Calculated properties

## N vacancy near the interface of SiO2 on Si3N4 (model 2), 0.0 Å deep in a-Si3N4, measured from interface 1
TASK results
remark: one site in one model; the glass itself may hold the carrier; its rebonding leaves an atom further out short of a bond; the same calculation in HSE06 missed its lab check
transition level above valence band of amorphous Si3N4 (+1/0): 0.90 eV

## N vacancy near the interface of Si3N4 on the polar faces of Al0.25Ga0.75N, 1.5 Å on the a-Si3N4 side of interface 1, Al0.25Ga0.75N(0001) metal face, at a site bonded to 1 Ga + 2 Si
hybrid DFT (HSE06) results
remark: one site in one model; a metastable level; the defect moves or rebonds away from this site; not converged with the cell's size; this method missed its lab check
transition level above valence band of amorphous Si3N4 (0/-1): 1.53 eV
transition level below conduction band of amorphous Si3N4 (0/-1): 2.91 eV

## interstitial H near the interface of amorphous Al2O3 on amorphous Si3N4, 3.8 Å into the amorphous Si3N4 from interface 2, bonded to 1 N at charge +1, bonded to 1 Si at charge -1
hybrid DFT (HSE06) results
remark: one site in one model; a metastable level; its rebonding leaves an atom further out short of a bond; the H stays a proton, with its electrons on the stack's own atoms; this method missed its lab check
transition level above valence band of amorphous Si3N4 (+1/0): 3.26 eV
transition level below conduction band of amorphous Si3N4 (+1/0): 1.18 eV
transition level above valence band of amorphous Al2O3 (+1/0): 5.39 eV
transition level below conduction band of amorphous Al2O3 (+1/0): 0.05 eV